Computed values

r2SCAN+rVV10 run on NiCs2Te3 (space group P2_1/m) finished: bulk modulus B = 19 GPa
r2SCAN run on B11 AgTi (space group P4/nmm) finished: bulk modulus B = 115 GPa